DFT results

Mo(110) with one threefold-site O atom per two top-layer Mo atoms (2×1 periodicity), C atom (in CH3In; bonded to 3 H and In) of reacted InMe3 (split into CH3In (on Mo) and 2 × CH3 (on Mo)), coverage 0.89 per nm²
functional: PBEsol ΔSCF on r2SCAN+rVV10 geometries
remark: not checked against measurements; other products may be lower
C 1s core-level shift (CLS) referenced to C with 3 H and one In as bonded neighbors in the free TMIn molecule, corrected by adding the work function of the adsorbate-free surface: -0.22 eV

(101)-oriented α-cristobalite SiO2 with a single-silanol surface concentration of 4.9 × 10¹⁴ cm⁻², C atom (in C7H9Ru; bonded to 3 H and C) of the adsorbed product of the step O-H* + Ru(EtCp)(dmpd) → O-Ru(EtCp)* + Hdmpd (dmpd = 2,4-dimethylpentadienyl), coverage 0.61 per nm²
functional: HSE06 ΔSCF on r2SCAN+rVV10 geometries
remark: not checked against measurements; the product may have lower forms
core-level C 1s binding-energy shift (relative to C bonded to 3 H and C in gaseous Ru(EtCp)(dmpd), 1.52 Å from its heavy neighbour): -0.05 eV

OH-terminated amorphous Al2O3 (7.2 OH nm⁻²), C atom (in C2H5; bonded to 2 H and C, and to Al of the surface) of reacted ZnEt2 (split into C2H5Zn (on O) and C2H5 (on Al)), coverage 0.45 per nm²
functional: HSE06 ΔSCF on r2SCAN+rVV10 geometries
remark: not checked against measurements; one small patch, and a learned potential made the glass; the surface is metastable, as it has a lower form; other products may be lower
core-level C 1s binding-energy shift (relative to C bonded to 2 H, C and Zn in gaseous ZnEt2): -1.36 eV

clean (0001) surface of ruthenium, C atom (in C6H18N3Ti; bonded to 3 H and N; C-N 1.44 Å) of the adsorbed product of the step Ti(NMe2)4 → Ti(NMe2)3* + NMe2*, coverage 0.99 per nm²
functional: r2SCAN ΔSCF on r2SCAN+rVV10 geometries
remark: not checked against measurements; the product may have lower forms; the hole is probably overscreened in this small cell
XPS chemical shift of C 1s relative to carbon bonded to 3 H and N in gaseous tetrakis(dimethylamido)titanium, corrected by adding the adsorbate-free substrate's work function: -0.27 eV
final-state (screening) part of the C 1s shift (relative to C bonded to 3 H and N in gaseous Ti(NMe2)4, after adding the adsorbate-free surface's work function): -1.77 eV